La3Zn2Ge (Cmmm); DFT (PBEsol); bulk modulus K 56 GPa
Sr2AgGa (P4/mmm); MACE-MPA-0 (machine-learned potential); bulk modulus K 26 GPa
Sc3PdAg2 (P4/mmm); DFT (PBEsol); bulk modulus K 101 GPa
La2W4PbSiGe2C2 (I4mm); MACE-MPA-0 (machine-learned potential); bulk modulus K 134 GPa
V3Mo3Pd2 (R32); DFT (PBEsol); bulk modulus K 241 GPa
NiRh3Al8 (Pm-3m); DFT (PBEsol); bulk modulus K 130 GPa
TaRe3 (P4/nmm); SevenNet-0 (machine-learned potential); bulk modulus K 307 GPa
NiS6F2 (C2/m); rVV10; bulk modulus K 25 GPa
CuCNSe (P63mc); DFT (PBEsol); bulk modulus K 48 GPa
WIr3 (Pm-3m); DFT (PBEsol); bulk modulus K 385 GPa
Sc2Ga3AlN6 (Cmmm); PET-OMAD-S (machine-learned potential); bulk modulus K 214 GPa
CsRbMg2As2 (P4mm); DFT (PBEsol); bulk modulus K 22 GPa
Mo4Ru3Al (P4/mmm); PET-OMAD-S (machine-learned potential); bulk modulus K 243 GPa
TiZn2Ge (P4/mmm); PET-MAD-S 1.6 (machine-learned potential); bulk modulus K 105 GPa
NaAcPb2S4 (I4/mmm); DFT (PBEsol); bulk modulus K 54 GPa
NbRu5Al4 (P4/mmm); hybrid DFT (HSE06); bulk modulus K 231 GPa
Mg6AuZn (I4/mmm); DFT (PBEsol); bulk modulus K 48 GPa
MgRu2ZnGa2 (P-3m1); DFT (PBEsol); bulk modulus K 151 GPa
HfWS2Te2 (P-6m2); DFT (LDA); bulk modulus K 50 GPa
MgMn2Zn4O7 (R3m); MACE-MPA-0 (machine-learned potential) (remark: not the ground state); bulk modulus K 118 GPa
TaZr4TiN6 (P4mm); DFT (PBEsol); bulk modulus K 282 GPa
HfGaSi (Imma); PET-OMat-S (machine-learned potential); bulk modulus K 112 GPa
WMo2Ni (I4/mmm); DFT (PBEsol); bulk modulus K 267 GPa
RhPtZnSn (Pmmm); DFT (PBEsol); bulk modulus K 187 GPa